First-principles data

r2SCAN+SOC predicts that tetragonal LaYPd2 (P4/mmm, No. 123) has a cell volume per atom of 23.0 Å^3/atom.
GGA-PBEsol predicts that cubic CaAgRhH6 (F-43m, No. 216) (+1.5% uniaxial deformation along [001]) has a cell volume per atom of 9.2 Å^3/atom.